DFT results

r²SCAN, with independent particles gives cubic Fe13Pt3 (Pm-3m) a thin-film extinction coefficient (k) at λ = 248 nm of 2.16 and an index of refraction of the film at 248 nm of 1.37.
r²SCAN predicts that cubic Ti3Zn3N (Fd-3m) has a formation energy per atom of -0.81 eV atom⁻¹.